Computed values

formula; space group; theory; energy above hull [meV/atom]; cohesive energy [eV/atom]; density [g/cm³]
C6H6BNO4; P21/c, monoclinic; r²SCAN+rVV10; 405; 5.06; 1.60